HSE06 (partly with r2SCAN force constants) + T-matrix and Boltzmann transport gives substitutional Li on the Si site (Li_Si) in 4H-SiC (4H polytype, quasi-cubic (k) Si site, charge -3, no free-carrier scattering, averaged over directions) (remark: the same calculation in r2SCAN missed its lab check on dopants that give free carriers; the defect's scattering is probably a little low) a 300 K lattice thermal conductivity at a defect density of 1E17 cm-3 of 471 W m-1 K-1, a phonon heat conductivity for 1 × 10¹⁸ defects per cubic centimetre at room temperature of 467 W m-1 K-1, a kL (300 K, defect conc. 1e19 cm⁻³) of 436 W m-1 K-1, a phonon thermal conductivity at room temperature and a defect density of 1 × 10²⁰ cm⁻³ of 296 W m-1 K-1 and a lattice thermal conductivity at room temperature for a defect concentration of 1 × 10²¹ cm⁻³ of 123 W m-1 K-1.
r2SCAN + T-matrix and Boltzmann transport predicts that Si on In's site in ZnInGaO4 (R3m) (ordered model, charge +1, no free-carrier scattering, 1e20 defects/cm³, averaged over directions) (remark: this method missed its lab check on dopants that give free carriers; the defect's scattering is probably a little low; the real, disordered material conducts heat much less well) has a LTC at room temperature with the defect modelled solely by changes in interatomic force constants of 22.8 W m-1 K-1.